Computed values

An O atom (neighbours Zn at 1.90 Å (which has 3 O), Zn at 1.95 Å (4 O), In at 2.14 Å (6 O); 2.79 Å from the defect) at an O vacancy (charge +1; the missing O was bonded to 1 In and 3 Zn; nearest metals Zn at 1.7 Å, Zn at 1.7 Å, Zn at 1.9 Å, In at 2.4 Å and Ga at 3.6 Å) in amorphous 1:1:4 indium-gallium-zinc oxide was studied in DFT-r2SCAN (remark: a learned potential made the glass; this form is never the stable one in HSE06), where its s-projected atomic spin population (PAW sphere) equals 0.008 electrons and its p spin population ρ_p inside the atom's PAW sphere equals 0.075 electrons. A Sn atom (in ClSn; bonded to Cl, and to Ni of the surface) of reacted SnCl4 (split into Cl3Sn (on Al and Ni) and Cl (on Al and Ni)) on bare NiAl(110) (coverage 1.08 per nm²) was studied in RPBE ΔSCF on r²SCAN+rVV10 geometries (remark: not checked against measurements; other products may be lower), where its Sn 3d5/2 binding energy shift relative to Sn bonded to 4 Cl in gas-phase SnCl4, with the work function of the adsorbate-free surface added equals -4.45 eV. An O atom (bonded to 1 In, 1 Ga and 1 Zn; to 2 In and 1 Ga without the defect; 2.09 Å from the defect) at an O vacancy holding two H (charge +2; as one H on metal and a hydroxyl; the missing O was bonded to 2 In and 1 Zn; nearest metals In at 2.1 Å, Zn at 2.1 Å, In at 2.2 Å, Ga at 2.9 Å and Zn at 3.4 Å) in InGaZnO4 (amorphous, quench rate = 3 K/ps) was studied in DFT-r2SCAN (remark: such values missed their lab check; a learned potential made the glass), where its ¹⁷O quadrupolar coupling constant C_Q equals 3.34 MHz and its EFG tensor asymmetry equals 0.64. Within r²SCAN+rVV10, the reaction Ru(dmbd)(CO)3 → Ru(dmbd)(CO)2* + CO* (Ru(dmbd)(CO)3 = tricarbonyl(2,3-dimethylbutadiene)ruthenium) at a full inhibitor layer of butanethiol (bound by BuSH → C4H9S* + ½ H2; 6.1 per nm²), less one molecule per cell, on bare Cu(111) slab (in-plane cell area 1.48 nm²) (remark: not checked against measurements; a higher saddle may lie on the way; the inhibitors move aside, over an unknown barrier; the top may be a constrained point on the way into the layer) is found to have an apparent barrier (transition state vs. separated reactants) of 1.97 eV. Within scalar-relativistic r²SCAN, an isolated C⁰–O⁰ atom pair (most stable electronic state found within the spin-unrestricted approach) is found to have a net number of unpaired electrons at 0.25 Å of 2, a net number of unpaired electrons at 0.3 Å of 2, a net number of unpaired electrons at 0.45 Å of 0.00, a net number of unpaired electrons at 0.5 Å of 0.00, a net number of unpaired electrons at 0.6 Å of 0.00 and a net number of unpaired electrons at 0.7 Å of 0.00. Within PBEsol ΔSCF on r²SCAN geometries, a nearest-neighbor Ag_Zn–V_O pair in B4 ZnO (charge +1, atom: Zn with 3 O at 1.89 to 1.91 Å, 2.3 Å from the defect) (remark: such values missed their lab check, which had only other elements) is found to have a Zn 2p XPS chemical shift relative to the defect-free host of 1.08 eV. The reaction PH3(g) → PH2* + H* (dissociative adsorption) at the two atoms of one dimer (bare Ge and bare Ge) on clean Ge-terminated Si(001)-(2×1) (in-plane supercell area 2.36 nm²) was studied in rev-vdW-DF2//r²SCAN+rVV10 (remark: r2SCAN+rVV10 missed its lab check on barriers), where its activation energy from the adsorbed state equals 0.91 eV, its apparent activation energy (TS relative to the separated reactants) equals 0.02 eV and its reverse barrier equals 1.31 eV. the reaction RuH2(PF3)4(g) + SiCl4(g) + H2(g) → RuSi(s) + 4 PF3(g) + 4 HCl(g) was studied in ωB97M(2) with measured sublimation enthalpies and rev-vdW-DF2's formation energy of the solid (remark: the same calculation in ωB97M-V missed its lab check), where its enthalpy of reaction at 298 K equals 4.32 eV. Within PBE0-D3(BJ)/SMD//B3LYP-D4, the aqueous reaction of H3PO4 with Zr(OH)3-NH2 (a model cluster for the oxidised surface of zirconium nitride) that breaks the Zr–N bond (1 M etchant, 3 extra explicit solvent waters, competing path to the lowest found, bond from metal to incoming group forms first) (remark: this method missed its lab check; rough, as a constrained structure stands in for a saddle; the metal has fewer neighbors than in many solids, so may react far more easily than its film; the metal may hold too few waters; ωB97M-V's barriers on metals are below measured ones) is found to have an activation free energy at 25 °C (largest rise from the reactants or any earlier minimum) of 44.1 kJ mol⁻¹. Within PBEsol + Boltzmann transport, CaCu4In (F-43m) (remark: the same calculation in r2SCAN missed its lab check) is found to have an electron mean free path λ at 295 K, from the ρλ product and the phonon-limited resistivity of 8.70 nm and a current-weighted average mean free path of electrons at 295 K of 9.81 nm. the gas-phase ligand exchange RhCl3 + AlH(CH3)2 → RhHCl2 + Al(CH3)2Cl was studied in PW6B95-D3(BJ)//ωB97X-D3(BJ) (remark: not checked against measurements; a ground state's spin is unsure), where its enthalpy of reaction at 298 K equals -188.7 kJ mol⁻¹. A F_i center in α-quartz SiO2 (P3221) (charge 0, spin 1/2, about C1 symmetry, nucleus: O with 2 Si at 1.61 to 1.62 Å, 2.21 Å from the atom with the most spin) was studied in DFT-HSE06, where its p contribution to the site's PAW-sphere spin magnetisation equals 0.118 electrons. the decomposition of adsorbed SiH2F2 to adsorbed SiHF2 and adsorbed H on the silicon-terminated (10-11) face of hexagonal MoSi2 was studied in r²SCAN+rVV10//rev-vdW-DF2 (remark: not checked against measurements; the surface itself rearranges; a pose with a barely broken bond is lower), where its energy change of the surface reaction, each species adsorbed on its own equals -1.00 eV. Silicon hopping between interstitial positions in zinc-blende GaP (path: the lowest for long-range travel, charge 0) was studied in DFT-r2SCAN (remark: a rival form or path lies close; it may have changed its form; not checked against measurements), where its activation energy for migration in the most favorable orientation, (001) biaxial strain of +2% equals 1.082 eV. O on C's site next to a vacancy of C in C (Fd-3m) (charge -2, spin 1, about Cs symmetry, nucleus: C with 4 C at 1.54 to 1.55 Å, 4.42 Å from the atom with the most spin, mean of 2 alike) was studied in PBEsol on HSE06 geometries, where its isotropic HFCC for ¹³C equals 14.3 MHz, its dipolar ¹³C hyperfine coupling constant T (A∥ = a_iso + 2T) equals 1.69 MHz and its net spin within the atom's Voronoi cell equals 0.027 electrons. Within harmonic transition-state theory on optB88-vdW//rev-vdW-DF2, HCHO(ads) → CH2(ads) + O(ads) on CoSi2(111) (Si termination, Si precoverage 16.1 nm⁻²) (slab cell with a surface area of 1.12 nm²) (remark: the same calculation in rev-vdW-DF2 missed its lab check on clean surfaces' barriers) is found to have a log10 k_fwd (s⁻¹) at 200 °C of 2.1, a log10 k_fwd (s⁻¹) at 300 °C of 4.2, a log10 k_fwd (s⁻¹) at 400 °C of 5.6, a base-10 logarithm of the per-site reverse rate constant in s⁻¹ at 300 °C and unit coverages of 6.1 and a log10 of the reaction probability per incident gas molecule at 300 °C of -0.7.